Calculated properties

a Si dangling bond (backed by three C) near the interface of SiO2 on 4H-SiC(11-20) (0.8 Å into the 4H-SiC from interface 2, total charge +1, reaction: Si-H + H on an anion → bare Si + H2) was studied in HISS (remark: one path at one site in one model; the H2 is bound to the site; the same calculation in HSE06 missed its lab check), where its energy barrier from the initial state to the transition state equals 1.14 eV, its activation energy for the reverse reaction, E_a,r equals 0.19 eV and its ΔE = E_final − E_initial equals 0.96 eV.

Within RPBE, an O vacancy near the interface of amorphous HfO2 on amorphous In3GaZn2O8 (1.2 Å into the amorphous In3GaZn2O8 from interface 1, total charge 0, reaction: the O vacancy + H2 → 2 H on its cations) (remark: one path at one site in one model; not checked against measurements) is found to have an energy barrier from the initial state to the transition state of 1.45 eV, an activation energy for the reverse reaction, E_a,r of 1.46 eV and a ΔE = E_final − E_initial of -0.01 eV.